HfRuAl in Cmcm
functional: r²SCAN
color coordinate L*: 74
redness (a*): -2
b* value: 0.00
colour coordinate C* (CIELAB): 2